Calculated properties

At the DFT-PBEsol level, polar o-Hf0.75Zr0.25O2 with 6.25% of the cations replaced by Sc and 1.56% of the O sites left vacant as compensation (unstressed, a single quasi-random Hf23Zr7Sc2O63 supercell, uniform P reversal in which polar and spacer layers trade places) (remark: not checked against measurements) shows an energy of the reversed state relative to the start, with the dopants left in place of 13.9 meV per formula unit and a spontaneous polarization (half the charge switched along c) of 50.6 μC/cm².

According to r2SCAN+rVV10, polar orthorhombic (Pca21) Hf0.5Zr0.5O2 with Cr on 12.5% of the cation sites and compensating vacancies on 3.12% of the O sites (stress-free, one quasi-random Hf14Zr14Cr4O62 cell, uniform polarization reversal through the tetragonal structure) (remark: not checked against measurements; the tetragonal structure is distorted) has an energy of the reversed state relative to the start, with the dopants left in place of 17.9 meV per formula unit and a spontaneous polarization (half the charge switched along c) of 43.3 μC/cm².

According to DFT-PBEsol, Ca/Ta co-substituted Pca2₁ HfO2 (Ca on 3.12% of cation sites, Ta on 6.25% of cation sites) (unstressed, a single quasi-random Hf29Ta2CaO64 supercell, uniform P reversal in which polar and spacer layers trade places) (remark: not checked against measurements) has an energy of the reversed state relative to the start, with the dopants left in place of -0.1 meV per formula unit and a spontaneous polarization (half the charge switched along c) of 54.4 μC/cm².

At the DFT (LDA) level, polar o-Hf0.75Zr0.25O2 with 6.25% of the cations replaced by Ga and 1.56% of the O sites left vacant as compensation (unstressed, a single quasi-random Hf23Zr7Ga2O63 supercell, uniform P reversal in which polar and spacer layers trade places) (remark: not checked against measurements) shows an energy of the reversed state relative to the start, with the dopants left in place of 22.7 meV per formula unit and a spontaneous polarization (half the charge switched along c) of 49.0 μC/cm².

According to DFT-PBEsol, Si/Ce co-substituted Pca2₁ Hf0.5Zr0.5O2 (Si on 3.12% of cation sites, Ce on 3.12% of cation sites) (unstressed, a single quasi-random Hf15Zr15SiCeO64 supercell, uniform P reversal in which polar and spacer layers trade places) (remark: not checked against measurements) has an energy of the reversed state relative to the start, with the dopants left in place of 4.2 meV per formula unit and a spontaneous polarization (half the charge switched along c) of 49.5 μC/cm².

According to DFT-r2SCAN, Ge/Ce co-substituted Pca2₁ Hf0.5Zr0.5O2 (Ge on 6.25% of cation sites, Ce on 6.25% of cation sites) (unstressed, a single quasi-random Hf14Zr14Ge2Ce2O64 supercell, uniform P reversal in which polar and spacer layers trade places) (remark: not checked against measurements) has an energy of the reversed state relative to the start, with the dopants left in place of -8.9 meV per formula unit and a spontaneous polarization (half the charge switched along c) of 39.5 μC/cm².

At the DFT-r2SCAN level, La/Ta co-substituted Pca2₁ Hf0.5Zr0.5O2 (La on 6.25% of cation sites, Ta on 6.25% of cation sites) (biaxially strained (0%) (001) film, single Hf14Zr14La2Ta2O64 SQS, coherent polarization reversal by exchange of the polar and nonpolar spacer layers) (remark: not checked against measurements) shows an energy of the reversed state relative to the start, with the dopants left in place of -4.5 meV per formula unit and a spontaneous polarization (half the charge switched along c) of 49.2 μC/cm².

At the r2SCAN+rVV10 level, polar o-HfO2 with 6.25% of the cations replaced by La and 1.56% of the O sites left vacant as compensation (biaxially strained (+2%) (111) film, single Hf30La2O63 SQS, coherent polarization reversal by exchange of the polar and nonpolar spacer layers) (remark: not checked against measurements) shows an energy of the reversed state relative to the start, with the dopants left in place of 15.6 meV per formula unit, a spontaneous polarization (half the charge switched along c) of 39.5 μC/cm² and a spontaneous polarization (normal to the film) of 22.4 μC/cm².

According to r2SCAN+rVV10, polar orthorhombic (Pca21) ZrO2 with Nd on 6.25% of the cation sites and compensating vacancies on 1.56% of the O sites ((111) film at +2% biaxial strain, one quasi-random Zr30Nd2O63 cell, uniform polarization reversal through the tetragonal structure) (remark: not checked against measurements; the tetragonal structure is distorted) has an energy of the reversed state relative to the start, with the dopants left in place of 23.9 meV per formula unit, a spontaneous polarization (half the charge switched along c) of 40.9 μC/cm² and a spontaneous polarization (normal to the film) of 23.2 μC/cm².

According to DFT-r2SCAN, wurtzite GaN with Zn on 37.5% of the cation sites and Mo on 12.5% of the cation sites (stress-free, one quasi-random Ga24Zn18Mo6N48 cell, uniform polarization reversal through the layered hexagonal structure) (remark: not checked against measurements; a structure wasn't relaxed in its final electronic state; a structure has almost no gap, so the k-mesh may be too coarse; an electronic state is unsure) has an energy of the reversed state relative to the start, with the dopants left in place of 12.6 meV per formula unit.

At the DFT (LDA) level, polar orthorhombic (Pca21) Hf0.5Zr0.5O2 with Ce on 12.5% of the cation sites ((001) film at -2% biaxial strain, one quasi-random Hf14Zr14Ce4O64 cell, uniform polarization reversal with oxygen crossing the cation planes, through Pbcm) (remark: not checked against measurements) shows an energy of the reversed state relative to the start, with the dopants left in place of 0.1 meV per formula unit and a spontaneous polarization (half the charge switched along c) of 72.7 μC/cm².

At the r2SCAN+rVV10 level, polar orthorhombic (Pca21) HfO2 with Ce on 12.5% of the cation sites ((111) film at 0% biaxial strain, one quasi-random Hf28Ce4O64 cell, uniform polarization reversal with the polar and spacer layers swapping roles) (remark: not checked against measurements) shows an energy of the reversed state relative to the start, with the dopants left in place of 6.3 meV per formula unit, a spontaneous polarization (half the charge switched along c) of 48.6 μC/cm² and a spontaneous polarization (normal to the film) of 28.3 μC/cm².